First-principles data

[DFT-r2SCAN] orthorhombic Sr6Ge5N2 (Pmmn): bulk modulus = 49 GPa
[r2SCAN+rVV10] monoclinic Nb3CuO8 (P2_1/c): net spin moment = 0.0 μB/atom
[DD-RSH-CAM with spin-orbit coupling] trigonal BaLi2S2 (P-3m1): calculated energy gap = 4.6 eV
[r2SCAN+rVV10] Cu2HgSnTe2S2 (C2), (11-1) surface: surface energy σ = 0.5 J/m²
[r2SCAN+rVV10] monoclinic Cd3ClF5 (P2/m): enthalpy of formation = -2.3 eV/atom
[RPBE] tetragonal WTi2Si2 (P4/mbm): energy of hydrogen adsorption with the revised Perdew–Burke–Ernzerhof (RPBE) functional = -1.07 eV, RPBE Ead(OH) = -1.539 eV, ΔE_H* − ΔE_OH* from RPBE = 0.47 eV
[DFT-r2SCAN] monoclinic CdLiKO2 (C2/m): net spin moment = 0.0 μB/atom
[DFT-r2SCAN] tetragonal AcNaS2 (I4_1/amd), (1 0 2) surface (remark: perhaps lowered by a distortion): surface energy σ = 0.5 J/m²
[DFT-r2SCAN] trigonal Pb2Ti6O (P-3m1): largest atomic magnetic moment = 0.40 μB, saturation magnetisation μ_0M_s = 0.00 T, abs((N_↑ − N_↓)/(N_↑ + N_↓)) at EF = 0.00 %, energy of the lowest non-ferromagnetic order relative to the ferromagnetic state = -4 meV per magnetic atom
[DFT-r2SCAN] tetragonal Ni2CaSi2 (I4/mmm), (1 0 5) surface, treated as non-magnetic: electron work function = 3.6 eV
[r2SCAN+rVV10] tetragonal AgCa2O2Cl2 (I4/mmm): G = 19 GPa, elastic modulus (E) = 53 GPa
[r2SCAN+rVV10] monoclinic InTeSe (P2_1/c): bulk modulus = 21 GPa